Computed values

- Ta5Pd (space group #123): DFT (r2SCAN) lattice constant a 3.298 Å, lattice constant c 9.658 Å
- La2CuO4 (space group #64), K_{La} center, 1 in 8: r²SCAN+SOC (remark: doubtful: the average over energy may be far from the value at the Fermi level itself, and can even change the other way) density of states within about 0.4 eV of the Fermi level 0.211 states/eV per atom
- K2Na2ThO4 (space group #12), (001) facet, 7.1 Å film: rMS-RPBEl ionization potential 2.36 eV
- MgTa3Fe8 (space group P3m1): TASK density of states within about 0.4 eV of the Fermi level 0.573 states/eV per atom, spin polarisation near the Fermi level 2.65 %, largest spin moment on one atom 2.498 μB